K2NiF4-type rubidium tetrafluoromanganate(II) (+0.75% equibiaxial strain in (001)) was studied in PBEsol, where its net magnetization equals 0.00 μB/atom.
Within PBE+D3(BJ), VSSe (P63mc) (on the lattice of MoSSe) is found to have a net magnetization of 0.27 μB/atom.
manganese disulfide (Pa-3, no. 205) (lattice fixed to that of MnSe2) was studied in r2SCAN, where its net magnetization equals 1.02 μB/atom.
CsCl-type HfCo (lattice fixed to that of HfRu) was studied in SCAN, where its net magnetization equals 0.48 μB/atom.
Within PBE+D3(BJ), V2Pt3SSe9 (P3m1, no. 156) is found to have a net magnetization of 0.17 μB/atom.
Within PBE, Fe2Al5Ge5 (Cmcm) is found to have a net magnetization of 0.00 μB/atom.
TiV2NbO8 (Pm) (+2% biaxial strain in the (010) plane) was studied in HSE06, where its net magnetization equals 0.25 μB/atom.
Sr3TiV2O9 (P-3m1, no. 164) was studied in PBE+U, where its net magnetization equals 0.13 μB/atom.